α-cristobalite SiO2(101) with 4.9 single silanols per nm², band of the O-H stretch of hydrogen-bonded OH bonded to Si (one mode per cell) at the reacting site after the step O-HfI3* + NH3 → O-HfI2(NH2)* + HI (earlier: HfI4 binds at O-H and loses I as HI), 1.6 nm² cell
functional: r2SCAN+rVV10
remark: not checked against measurements; the product may have lower forms
IR intensity per cell with the field normal to the surface: 310 km/mol